Calculated properties

At the r2SCAN+rVV10 level, As$_2$Ca$_2$Te [I4/mmm, No. 139] shows a spectral width of the indefinite-permittivity range of 2.20 eV and an average interband ε₂ between 800 and 2500 nm of 6.7.